Calculated properties

crystal & symmetry & functional & result \\
\hline
orthorhombic Y₂Ni₂Pt & Immm & r2SCAN meta-GGA & field gradient Vzz (Y) -4.90 ×10²¹ V/m²; field gradient's asymmetry (Y) 0.49; field gradient Vzz (Ni) 5.07 ×10²¹ V/m²; field gradient's asymmetry (Ni) 0.30; quadrupole coupling size (Ni) 19.8 MHz; highest NQR line (Ni) 10.1 MHz \\
tetragonal Ni₄RhCu₄ & I4/mmm & r2SCAN meta-GGA & field gradient Vzz (Ni) -0.97 ×10²¹ V/m²; field gradient's asymmetry (Ni) 0.23; quadrupole coupling size (Ni) 3.81 MHz; highest NQR line (Ni) 1.92 MHz; field gradient Vzz (Rh) 1.11 ×10²¹ V/m²; field gradient's asymmetry (Rh) 0.00 \\
monoclinic TlSrO₂Br & P2₁/m & r²SCAN+rVV10 & field gradient Vzz (Tl) -57.5 ×10²¹ V/m²; field gradient's asymmetry (Tl) 0.48; field gradient Vzz (Sr) 4.99 ×10²¹ V/m²; field gradient's asymmetry (Sr) 0.28; quadrupole coupling size (Sr) 36.8 MHz; highest NQR line (Sr) 6.09 MHz \\
rhombohedral Rh₃In₃Sn & R3̄m & r2SCAN meta-GGA & field gradient Vzz (Sn) 15.0 ×10²¹ V/m²; field gradient's asymmetry (Sn) 0.00 \\
rhombohedral Au₄InP₁₀ & R3m & r2SCAN meta-GGA & field gradient Vzz (In) -8.87 ×10²¹ V/m²; field gradient's asymmetry (In) 0.00; quadrupole coupling size (In) 166 MHz; highest NQR line (In) 27.6 MHz \\
Ba2PdAg3In4 & P-4m2 & r2SCAN meta-GGA & field gradient Vzz (Ba) 0.70 ×10²¹ V/m²; field gradient's asymmetry (Ba) 0.75; quadrupole coupling size (Ba) 3.98 MHz; highest NQR line (Ba) 2.17 MHz; field gradient Vzz (Pd) 6.27 ×10²¹ V/m²; field gradient's asymmetry (Pd) 0.00 \\
monoclinic NiHfON & P2₁/m & r2SCAN meta-GGA & field gradient Vzz (Ni) -6.12 ×10²¹ V/m²; field gradient's asymmetry (Ni) 0.54; quadrupole coupling size (Ni) 24.0 MHz; highest NQR line (Ni) 12.5 MHz; field gradient Vzz (Hf) 8.40 ×10²¹ V/m²; field gradient's asymmetry (Hf) 0.43 \\
CrZrTiO6 & P42nm & r²SCAN+U & field gradient Vzz (Cr) -8.58 ×10²¹ V/m²; field gradient's asymmetry (Cr) 0.23; quadrupole coupling size (Cr) 31.1 MHz; highest NQR line (Cr) 15.7 MHz; field gradient Vzz (Zr) 7.68 ×10²¹ V/m²; field gradient's asymmetry (Zr) 0.16 \\
monoclinic CsTlTiSe₃ & C2/m & r²SCAN+rVV10 & field gradient Vzz (Cs) 2.38 ×10²¹ V/m²; field gradient's asymmetry (Cs) 0.77; quadrupole coupling size (Cs) 0.198 MHz; highest NQR line (Cs) 0.040 MHz; field gradient Vzz (Tl) 14.8 ×10²¹ V/m²; field gradient's asymmetry (Tl) 0.56 \\
hexagonal Sc₃AuC & P6̄ & r2SCAN meta-GGA & field gradient Vzz (C) 1.52 ×10²¹ V/m²; field gradient's asymmetry (C) 0.00 \\
Ca8N4Se & F-43m & r2SCAN meta-GGA & field gradient Vzz (N) -0.75 ×10²¹ V/m²; field gradient's asymmetry (N) 0.00; quadrupole coupling size (N) 0.370 MHz; highest NQR line (N) 0.278 MHz; field gradient Vzz (Se) 0.00 ×10²¹ V/m² \\
orthorhombic ZnBeS₂ & Pmc2₁ & r2SCAN meta-GGA & field gradient Vzz (Zn) -1.38 ×10²¹ V/m²; field gradient's asymmetry (Zn) 0.15; quadrupole coupling size (Zn) 4.06 MHz; highest NQR line (Zn) 1.21 MHz; field gradient Vzz (Be) 0.066 ×10²¹ V/m²; field gradient's asymmetry (Be) 0.92 \\
orthorhombic GdFe₅P₃ & Pnma & r2SCAN meta-GGA & field gradient Vzz (Gd) -3.14 ×10²¹ V/m²; field gradient's asymmetry (Gd) 0.59; quadrupole coupling size (Gd) 96.5 MHz; highest NQR line (Gd) 50.9 MHz \\
trigonal YScPt₂Ga₂ & P3̄m1 & r2SCAN meta-GGA & field gradient Vzz (Ga) 15.1 ×10²¹ V/m²; field gradient's asymmetry (Ga) 0.00; quadrupole coupling size (Ga) 62.2 MHz; highest NQR line (Ga) 31.1 MHz \\
hexagonal YZnGa & P6₃/mmc & r2SCAN meta-GGA & field gradient Vzz (Y) -1.88 ×10²¹ V/m²; field gradient's asymmetry (Y) 0.00; field gradient Vzz (Zn) 7.41 ×10²¹ V/m²; field gradient's asymmetry (Zn) 0.00; quadrupole coupling size (Zn) 21.8 MHz; highest NQR line (Zn) 6.55 MHz \\
orthorhombic AgPd₂F₁₁ & Ibam & r²SCAN+rVV10 & field gradient Vzz (Ag) -15.2 ×10²¹ V/m²; field gradient's asymmetry (Ag) 0.50 \\